DFT results

LaMgPdZn2 (Imm2) was studied in DFT (r2SCAN), where its ⟨V_Bader⟩(La) equals 23.1 Å^3, its ⟨V_Bader⟩(Mg) equals 7.1 Å^3, its ⟨V_Bader⟩(Pd) equals 27.2 Å^3 and its ⟨V_Bader⟩(Zn) equals 22.8 Å^3.

K3HoV2O8 (P-3m1) was studied in DFT (r2SCAN), where its ⟨V_Bader⟩(K) equals 19.5 Å^3, its ⟨V_Bader⟩(Ho) equals 13.0 Å^3, its ⟨V_Bader⟩(V) equals 7.5 Å^3 and its ⟨V_Bader⟩(O) equals 17.5 Å^3.